First-principles data

BaSr2IrO6 (space group #14)
functional: DFT (r2SCAN)
electron effective mass along b: 3.0 mₑ
electron effective mass me* at 7° from c: 5.6 mₑ
me* (7° from a*): 17 mₑ

Ba3LaIrO6 (space group R-3c)
functional: DFT (r2SCAN)
ab-plane effective electron mass: 3.5 mₑ
effective mass of electrons along the crystallographic c axis: 0.43 mₑ

LiVMoF6 (space group #163)
functional: r2SCAN+U
ab-plane effective electron mass: 6.8 mₑ
effective mass of electrons along the crystallographic c axis: 3.1 mₑ

CaThBr6 (space group #51)
functional: r2SCAN+rVV10
electron effective mass along a: 8.7 mₑ
effective mass of electrons along the crystallographic c axis: 17 mₑ
electron effective mass along b: 46 mₑ

CaGe(SO4)3 (space group #161)
functional: DFT (r2SCAN)
ab-plane effective electron mass: 0.48 mₑ
effective mass of electrons along the crystallographic c axis: 0.41 mₑ

Co2MnO6 (space group #2)
functional: r2SCAN+U+rVV10
conduction-band effective mass at 5° from the a axis: 3.7 mₑ
electron mass 5° off the ab-plane normal: 5.7 mₑ
me* at 4° from b: 19 mₑ

Rb2FeCl4 (space group I4/mmm)
functional: r2SCAN+U+rVV10
ab-plane effective electron mass: 2.4 mₑ

NpMoO4(OH)2 (space group P-1)
functional: DFT (r2SCAN)
electron mass 17° off the [1−11] direction: 2.2 mₑ
electron mass 17° off the [11−1] direction: 2.4 mₑ
electron mass 12° off the [1−1−1] direction: 7.6 mₑ

TaVO5 (space group Pnma)
functional: DFT (r2SCAN)
effective mass of electrons along the crystallographic c axis: 0.65 mₑ
electron effective mass along a: 0.71 mₑ
electron effective mass along b: 1.1 mₑ

Mg2Mo3O8 (space group #186)
functional: r2SCAN+U
ab-plane effective electron mass: 7.4 mₑ
effective mass of electrons along the crystallographic c axis: 14 mₑ

KBeVTe3 (space group #11)
functional: r2SCAN+rVV10
electron mass 8° off the [101] direction: 2.0 mₑ
electron effective mass along b: 3.1 mₑ
electron mass 10° off the [10−1] direction: 4.1 mₑ

ZnMnIn2O6 (space group R3)
functional: r2SCAN+U
ab-plane effective electron mass: 1.8 mₑ
effective mass of electrons along the crystallographic c axis: 1.2 mₑ

RbLiTiS3 (space group #15)
functional: DFT (r2SCAN)
electron mass 20° off the [101] direction: 0.55 mₑ
electron mass 18° off the [10−1] direction: 1.1 mₑ
electron effective mass along b: 38 mₑ

C8H18Si2 (space group #14)
functional: r2SCAN+rVV10
electron mass 19° off the [10−1] direction: 2.3 mₑ
electron effective mass along b: 2.6 mₑ
electron mass 7° off the [101] direction: 4.9 mₑ

Li2TlPS4 (space group #121)
functional: DFT (r2SCAN)
ab-plane effective electron mass: 0.77 mₑ
effective mass of electrons along the crystallographic c axis: 1.0 mₑ

CsAuSnS3 (space group #12)
functional: r2SCAN+rVV10
electron effective mass along b: 0.24 mₑ
electron effective mass me* at 10° from c: 0.65 mₑ
me* (10° from a*): 2.2 mₑ

TiO(SeO4) (space group C2/c)
functional: DFT (r2SCAN)
me* (3° from a*): 1.9 mₑ
electron effective mass me* at 3° from c: 16 mₑ
electron effective mass along b: 45 mₑ

CoSbAsO6 (space group P-31c)
functional: r2SCAN+U
ab-plane effective electron mass: 0.30 mₑ
effective mass of electrons along the crystallographic c axis: 0.39 mₑ

NaSr2GaP3 (space group #12)
functional: DFT (r2SCAN)
electron effective mass along a: 0.25 mₑ
electron effective mass along b: 0.73 mₑ
conduction-band effective mass normal to the (001) plane: 36 mₑ

C16H14CoN2O5 (space group #2)
functional: r2SCAN+rVV10
electron effective mass along a: 2.9 mₑ

Rb2CoBr4 (space group #62)
functional: r2SCAN+U+rVV10
electron effective mass along a: 14 mₑ

Cs2TmLuS4 (space group #164)
functional: r2SCAN+rVV10
ab-plane effective electron mass: 0.44 mₑ
effective mass of electrons along the crystallographic c axis: 0.53 mₑ

Al2GeO5 (space group #63)
functional: DFT (r2SCAN)
electron effective mass along a: 0.43 mₑ
effective mass of electrons along the crystallographic c axis: 0.45 mₑ
electron effective mass along b: 0.55 mₑ

Li4FeSbTe2O12 (space group P1)
functional: r2SCAN+U
electron mass 16° off the [011] direction: 0.56 mₑ
electron mass 12° off the [01−1] direction: 0.78 mₑ
me* (12° from a*): 0.86 mₑ